DFT results

crystal & symmetry & method & computed E$_{gap}$ with SO coupling [eV] \\
\hline
In2TeSe & P4mm & HSE06 & 0.00 \\